{"formula": "Nb2SSeTi2", "sg": "Imma", "xc": "r²SCAN+D3(BJ)-ATM", "average volume per atom [Å³/atom]": 17.8}
{"formula": "half-Heusler NaMgP", "sg": "F-43m", "xc": "M08-HX", "calculated minimum direct band gap [eV]": 4.281}
{"formula": "2H-indium arsenide", "case": "(0001)-plane biaxial strain: -4.5%", "xc": "r²SCAN+D4", "strain energy [meV/atom]": 49.64, "average in-plane stress (tensile positive) [GPa]": -6.589}
{"formula": "In2Rh2Sn", "sg": "P-3m1", "xc": "rSCAN", "D(E) averaged from about 0.2 eV below to about 0.2 eV above E_F [states/eV per atom]": 0.412}